formula	space group	case	method	remark	result
La₂YLuO₆	R3, rhombohedral	-	SCAN	-	direction-averaged hole mass mh (harmonic mean) 1.571 mₑ
Sr3Nb2O8	R-3m	-	r²SCAN	-	direction-averaged hole mass mh (harmonic mean) 2.236 mₑ
MgHg2Se3	Imm2	-	OFR2	doubtful: the gap is so narrow that the bands may be inverted	direction-averaged hole mass mh (harmonic mean) 0.090 mₑ
Cs3KNa2As2	C2/m	-	r²SCAN	doubtful	direction-averaged hole mass mh (harmonic mean) 1.403 mₑ
Li2GeO3	Imm2	-	PBEsol	-	direction-averaged hole mass mh (harmonic mean) 2.157 mₑ
TeAsCl	P6₃mc, hexagonal	nanosheet, thickness of 2 layers	rVV10	-	direction-averaged hole mass mh (harmonic mean) 0.953 mₑ
Cs₂Sr₄BiSbO₁₀	C2/m, monoclinic	-	PBEsol	doubtful	direction-averaged hole mass mh (harmonic mean) 2.376 mₑ
InRhF6	C2/m	-	r²SCAN+D3(BJ)	doubtful	direction-averaged hole mass mh (harmonic mean) 8.124 mₑ
ordered BaAs₂.₅P₀.₅	Cm, monoclinic	-	TPSS	-	direction-averaged hole mass mh (harmonic mean) 0.471 mₑ
KLiZnTe₂	I4̄m2, tetragonal	-	PBEsol	doubtful	direction-averaged hole mass mh (harmonic mean) 0.636 mₑ
La₄Y₃ScO₁₂	P1̄, triclinic	-	PBEsol	doubtful	direction-averaged hole mass mh (harmonic mean) 1.612 mₑ
BiSbSe₂Te	R3m, rhombohedral	nanosheet, 1L	rev-vdW-DF2	-	direction-averaged hole mass mh (harmonic mean) 0.467 mₑ
Al₅As₃PSb	Cm, monoclinic	-	mTASK	-	direction-averaged hole mass mh (harmonic mean) 0.350 mₑ
Cr2CuAgSbS6	C2	-	r²SCAN+rVV10	-	direction-averaged hole mass mh (harmonic mean) 0.893 mₑ; largest local magnetic moment (spin contribution) 2.745 Bohr magnetons
C₃NH₅Br	P1̄, triclinic	-	r²SCAN+D3(BJ)	doubtful	direction-averaged hole mass mh (harmonic mean) 2.669 mₑ
AsSeCl	P3m1, trigonal	-	LDA	-	direction-averaged hole mass mh (harmonic mean) 0.711 mₑ
AlIn₂Se₃	P1, triclinic	nanosheet, thickness of 2 layers	r²SCAN+D3(BJ)	doubtful	direction-averaged hole mass mh (harmonic mean) 3.659 mₑ
BiSb₅SeTe₈	Cm, monoclinic	-	LDA	doubtful: the gap is so narrow that the bands may be inverted	direction-averaged hole mass mh (harmonic mean) 0.170 mₑ
Mg₂Zn₃SSe₄	Imm2, orthorhombic	-	r²SCAN+D3(BJ)	-	direction-averaged hole mass mh (harmonic mean) 0.489 mₑ
ordered InSe₀.₇₅S₀.₂₅	P2/m, monoclinic	nanosheet, 1L	r²SCAN+rVV10	doubtful	direction-averaged hole mass mh (harmonic mean) 3.864 mₑ
ZrSSe	Pmn2₁, orthorhombic	nanosheet, thickness of 3 layers	r²SCAN+D3(BJ)-ATM	-	direction-averaged hole mass mh (harmonic mean) 0.238 mₑ
InAlTe₃	Cc, monoclinic	-	HSE06	doubtful	direction-averaged hole mass mh (harmonic mean) 0.453 mₑ
HfTi₂SiO₈	Imm2, orthorhombic	-	r²SCAN	-	direction-averaged hole mass mh (harmonic mean) 1.879 mₑ
CdHgZnS₃	P2₁, monoclinic	-	LDA	-	direction-averaged hole mass mh (harmonic mean) 0.199 mₑ